Simulation summary

With r2SCAN+rVV10, we obtain for yttrium-doped Hf<sub>0.5</sub>Zr<sub>0.5</sub>O<sub>2</sub> in the polar Pca2_1 phase, Y on 6.25% of cation sites with compensating V_O on 1.56% of O sites (zero stress, single Hf<sub>15</sub>Zr<sub>15</sub>Y<sub>2</sub>O<sub>63</sub> SQS, homogeneous polarization switching via Pbcm, O ions crossing the cation planes) a mean travel of the anions relative to the cations of 0.706 Å and an effective charge of an anion over its travel of -2.02 e. With PBEsol on r2SCAN+rVV10 geometries, we obtain for perovskite CaTiO<sub>3</sub>:La,N (1 La_Ca + 1 N_O per 8 f.u.) (stress-free P1 cell, most stable ordering found, pseudocubic frame with a ≤ b ≤ c) (remark: not checked against measurements) a mean Born effective charge of Ti along a of 6.74 e, a mean Born effective charge of Ti along b of 6.69 e, a mean Born effective charge of Ti along c of 6.96 e, a mean Born effective charge of O along a of -3.17 e, a mean Born effective charge of O along b of -3.17 e and a mean Born effective charge of O along c of -3.05 e. With r2SCAN+rVV10//rev-vdW-DF2, we obtain for isomerization of the cyclic adsorbate cyclo[CCHCHCHCH]* to ring-opened CHCHCHCHC* on Ru(0001) (remark: the same calculation in rev-vdW-DF2 missed its lab check) an activation barrier from the adsorbed reactant of 0.60 eV. Calculations on a C atom (in C6H15O3Si; bonded to 2 H, O and C; one of 3 alike) of the adsorbed product of the step N-H* + Si(OEt)4 → N-Si(OEt)3* + EtOH on β-Si3N4(0001) with 6.0 NH2 and 6.0 NH per nm² (coverage 0.67 per nm²) with HSE06 ΔSCF on r2SCAN+rVV10 geometries (remark: not checked against measurements; the product may have lower forms) yield a core-level C 1s binding-energy shift (relative to C bonded to 2 H, O and C in gaseous Si(OEt)4) of -1.07 eV. With optB88-vdW on rev-vdW-DF2 geometries, we obtain for an ordered monolayer of the alcohol C4H10O (R-OH → RO* + ½ H2, R = butyl) on (110) face of bare tungsten (3.54 molecules per square nanometre, with 1 in the computational cell) (remark: this kind of calculation missed its lab check; such changes were mostly too negative; noisy by about 0.05 eV) a change in work function on coating of -1.98 eV. Calculations on the gas-phase reaction NH2CH2CH2NH2 → 2 CH2NH2 with r2SCAN+rVV10//PBE0-D3(BJ) (remark: not checked against measurements) yield a reaction enthalpy at 298 K of 280.5 kJ/mol. With r2SCAN, we obtain for a Zn atom (bonded to 4 O; 3.53 Å from the defect) at interstitial H (charge -1; as H on metal; nearest metals Zn at 1.6 Å, Ga at 1.7 Å, Zn at 3.0 Å, Zn at 3.2 Å and Ga at 3.3 Å) in non-crystalline InGaZnO<sub>4</sub> (remark: such values missed their lab check; a learned potential made the glass; usually not the lowest form at this charge) a quadrupole coupling C_Q of ⁶⁷Zn of 34.5 MHz and a field-gradient asymmetry η of 0.35. Calculations on a C5H5 adsorbate layer on the iridium (211) surface (supercell area of 1.09 nm²) with RPBE//rev-vdW-DF2 (remark: not checked against measurements; a forced packing, past saturation) yield a mean formation energy per adsorbate (4.6 per nm², against CH4(g) and H2(g)) of 6.94 eV and a mean formation energy per adsorbate (5.5 per nm², against CH4(g) and H2(g)) of 7.52 eV.